Within TASK on r2SCAN geometries, β-Ga2O3 (C2/m) with Se on 2.78% of the O sites (1.6×10²¹ cm⁻³) (periodic array of neutral dopants, site beside 3 Ga (1 of them tetrahedral), at the undoped r2SCAN lattice, no spin-orbit coupling) (remark: not checked against measurements) is found to have a ratio of doped to pristine conduction band velocity where E_F would lie with one electron per dopant, corrected for the array's zone folding of 1.01, a spectral weight of the unfolded conduction band at the level corresponding to one electron per dopant of 94 %, a projection of the conduction band onto Se atoms at the Fermi energy for one electron per dopant atom of 1.8 % and a host CB weight on the substitution site before doping (at E_F for one electron per dopant) of 1.4 %.
D022 vanadium trialuminide (I4/mmm, tetragonal) (r2SCAN lattice parameters and atomic positions) was studied in PBEsol, where its (ρ₀λ)_a, constant mean free path equals 82.3 ×10⁻¹⁶ Ω m², its (ρ₀λ)_c, constant mean free path equals 52.6 ×10⁻¹⁶ Ω m² and its ρ·λ (constant-MFP model, with ρ taken as 3/Tr σ) equals 69.3 ×10⁻¹⁶ Ω m².
Within r2SCAN + a Boltzmann size-effect model, β-lithium aluminide (Fd-3m, cubic) ((001) single crystal, in-plane transport perpendicular to [110], fully diffuse surface scattering (p = 0)) (remark: not checked against measurements; its bulk resistivity comes from a calculation that missed its lab check) is found to have a film resistivity ρ at t = 5 nm, T = 295 K of 80.1 μΩ-cm, a film resistivity ρ at t = 10 nm, T = 295 K of 61.4 μΩ-cm and a film resistivity ρ at t = 20 nm, T = 295 K of 50.4 μΩ-cm.
Within rev-vdW-DF2 with HSE06 band edges, Al on Sn's site in α-SnO (P4/nmm) (with the pure elements as reservoirs) (remark: an unsure finite-size correction; not checked against measurements) is found to have an energy of defect formation with the Fermi level at the gap centre of -1.69 eV and an energetically most favorable charge state, Fermi level halfway between VBM and CBM of 1 e.
Within DD-PBE0, H at an interstitial site in amorphous In-Ga-Zn oxide (In:Ga:Zn = 5:1:3 at. ratio) (number of atoms: 168, sample index: 4) (remark: a learned potential made the glass; the activation energy is too high, to judge by measurements) is found to have a long-range migration barrier from the lowest-energy site, charge state +1 of 1.46 eV.
Within ωB97M-V//ωB97X-D3(BJ), gaseous SiH2N (remark: not checked against measurements) is found to have an adiabatic ionization potential with rearrangement of the cation of 7.07 eV.
An In atom (bonded to 6 O at 2.10 to 2.26 Å) in amorphous InGaZnO4 of low density (5.24 g/cm³) (defect-free, quenched sample 3) was studied in LAK on r2SCAN geometries (remark: such values missed their lab check, which had only other elements; a learned potential made the glass; the sign means little, as η is near 1), where its ¹¹⁵In nuclear quadrupole coupling constant (C_Q) equals -150 MHz.
chlorine at the coherent interface between Rh(111) and Ru(0001) (one solute per 0.75 nm² of interface, lattice-matched at 1:1 surface cells with a 0° twist, mismatch strain of -0.6% and -0.6% taken up by Ru) was studied in r2SCAN (remark: not checked against measurements; an idealized interface, with no sites tried inside the Ru), where its segregation energy at the most stable site, relative to a substitutional site in bulk Rh (negative = favorable segregation) equals -0.14 eV.
Within transition-state theory on HSE06-D3(BJ)//r2SCAN+rVV10, isopropanol adsorbed on amorphous SiO2 with 4.1×10¹⁴ OH/cm² (1.45 nm² supercell) (remark: not checked against measurements; one patch of a glass that a learned potential made; the slab has a lower form) is found to have an Arrhenius E_des for intact molecular desorption at 250 °C of 1.01 eV, a log10(k_des/s⁻¹) for molecular desorption at 150 °C of 5.2, a log10(k_des/s⁻¹) for molecular desorption at 250 °C of 7.5, a log10(k_des/s⁻¹) for molecular desorption at 350 °C of 9.1 and a log10(k_des/s⁻¹) for molecular desorption at 450 °C of 10.2.
Within r2SCAN+rVV10, a shorted capacitor of polar (Pca21) Hf0.5Zr0.5O2 (111) between Rh(111) electrodes (8 cation planes thick, ordered alloy, fcc Rh strained to fit the film, abrupt single-domain model, polarization counted from cubic fluorite, at the interface that the polarization points away from) (remark: not checked against measurements) is found to have an out-of-plane separation Δz between the film's outermost cations and the electrode's terminating plane of 2.87 Å, a first-layer buckling of the electrode of 0.13 Å, a Bader charge summed over the near half of the electrode, per interface area of 0.93 e/nm², an average atoms-in-molecules (AIM) charge q(O) of the film's outermost oxygen of -1.23 e and a maximum height of the film's O atoms above its outermost cation plane of 0.98 Å.
Zr_i in monoclinic zirconia (charge +1, spin 1/2, about C1 symmetry, nucleus: O with 4 Zr at 2.14 to 2.24 Å, 2.16 Å from the atom with the most spin) was studied in DD-PBE0 on HSE06 geometries, where its ¹⁷O isotropic hyperfine coupling constant equals 1.95 MHz, its oxygen-17 anisotropic hyperfine constant b, defined by A∥ = a + 2b equals -3.81 MHz, its ¹⁷O NQCC equals 1.16 MHz and its atomic spin population (Voronoi partitioning) equals 0.044 electrons.
Within harmonic transition-state theory on RPBE//rev-vdW-DF2, *Al(CH3)2F → *Al(CH3)2 + *F over Rh(211) (remark: the barrier may be far too high, as the path may not begin at the reactant's lowest pose) is found to have a log10(k_f/s⁻¹) at 200 °C of 0.7, a log10(k_f/s⁻¹) at 300 °C of 2.9, a log10(k_f/s⁻¹) at 400 °C of 4.5, a log10(k_rev/s⁻¹) at 300 °C, per site at unit coverages of 11.7 and a reactive sticking coefficient at 300 °C (log10) of -3.5.